Computed values

formula	space group	functional	result
CsTlCeCl6	P-31c	r²SCAN+rVV10	Ce–Cl nearest-neighbor distance 2.63 angstrom; Tl–Cl nearest-neighbor distance 3.16 angstrom; Cs–Cl nearest-neighbor distance 3.41 angstrom
HfFeCo2B	P4/mmm	DFT (r2SCAN)	Co–B nearest-neighbor distance 1.91 angstrom; Fe–B nearest-neighbor distance 1.94 angstrom; Hf–Fe nearest-neighbor distance 2.70 angstrom
monoclinic Au8MgMn2	C2/m	DFT (r2SCAN)	Mn–Au nearest-neighbor distance 2.78 angstrom; Mg–Au nearest-neighbor distance 2.87 angstrom
descloizite (lead zinc vanadate hydroxide)	-	DFT (r2SCAN)	O–H nearest-neighbor distance 0.98 angstrom; V–O nearest-neighbor distance 1.67 angstrom; Zn–O nearest-neighbor distance 1.98 angstrom; Pb–O nearest-neighbor distance 2.43 angstrom
CuRuBr6	C2/m	r²SCAN+rVV10	Cu–Br nearest-neighbor distance 2.42 angstrom; Ru–Br nearest-neighbor distance 2.42 angstrom
FeNi14Ge	Amm2	DFT (r2SCAN)	Fe–Ni nearest-neighbor distance 2.46 angstrom; shortest Ni–Ni distance 2.46 angstrom; Ni–Ge nearest-neighbor distance 2.47 angstrom
Li2Sr2AsP	P-6m2	DFT (r2SCAN)	Li–As nearest-neighbor distance 2.56 angstrom; Li–P nearest-neighbor distance 2.56 angstrom; Sr–P nearest-neighbor distance 3.25 angstrom
La3Ni4Al7	C2/m	DFT (r2SCAN)	Ni–Al nearest-neighbor distance 2.42 angstrom; La–Ni nearest-neighbor distance 2.94 angstrom
orthorhombic CuGaMgRh	Pmmm	DFT (r2SCAN)	Mg–Cu nearest-neighbor distance 2.61 angstrom; Rh–Ga nearest-neighbor distance 2.61 angstrom
EuB2Se4	I422	DFT (r2SCAN)	B–Se nearest-neighbor distance 2.07 angstrom; Eu–Se nearest-neighbor distance 3.18 angstrom
ScTa2Fe9	R-3m	DFT (r2SCAN)	shortest Fe–Fe distance 2.39 angstrom; Ta–Fe nearest-neighbor distance 2.80 angstrom; Sc–Fe nearest-neighbor distance 2.81 angstrom
orthorhombic AuNNb2	Cmcm	DFT (r2SCAN)	Nb–N nearest-neighbor distance 2.13 angstrom; shortest Au–Au distance 2.70 angstrom